When Ge–Sb–S glass (15 at.% Ge, 19 at.% Sb and 66 at.% S) is calculated with r²SCAN+D3 (remark: a learned potential made the glass), the formation energy is -0.234 eV/atom. We ran r²SCAN+D3 on Ge–As–S glass (25 at.% Ge, 24 at.% As and 51 at.% S) (remark: a learned potential made the glass) and found that its formation energy is -0.151 eV/atom. We ran DFT-r2SCAN on silicon magnesium titanium oxynitride glass (Si0.6Mg0.34Ti0.06O1.048N0.408) (remark: a learned potential made the glass) and found that its formation energy is -2.37 eV/atom. When silicon aluminum oxynitride glass (Si0.595Al0.405O1.307N0.327) is calculated with DFT-r2SCAN (remark: a learned potential made the glass), the formation energy is -2.54 eV/atom. When amorphous Ge30As27Te35.3Se7.7 is calculated with r²SCAN+D3 (remark: a learned potential made the glass), the formation energy is 0.0536 eV/atom. We ran r²SCAN+D3 on amorphous Ge16Te84 (remark: a learned potential made the glass) and found that its formation energy is 0.0850 eV/atom. When Si0.37Mg0.36Al0.27Ox glass is calculated with DFT-r2SCAN (remark: a learned potential made the glass), the formation energy is -2.976 eV/atom. We ran DFT-r2SCAN on silicon tantalum lanthanum oxynitride glass (Si0.35Ta0.35La0.3O1.012N0.675) (remark: a learned potential made the glass) and found that its formation energy is -2.386 eV/atom. When Ga–Ge–S glass (15 at.% Ga, 40 at.% Ge and 45 at.% S) is calculated with r²SCAN+D3 (remark: a learned potential made the glass), the formation energy is -0.277 eV/atom. We ran DFT-r2SCAN on amorphous Al40.5Y36Si23.5 oxide (remark: a learned potential made the glass) and found that its formation energy is -3.333 eV/atom. When amorphous Ge22Si19Te59 is calculated with r²SCAN+D3 (remark: a learned potential made the glass), the formation energy is 0.0393 eV/atom. When Si0.71Al0.29Ox glass is calculated with DFT-r2SCAN (remark: a learned potential made the glass), the formation energy is -2.949 eV/atom.